Computed values

## NbZrSi₂As₂ (P4mm)
HSEsol results
D(E) averaged from about 0.4 eV below to about 0.4 eV above EF: 0.214 states/eV per atom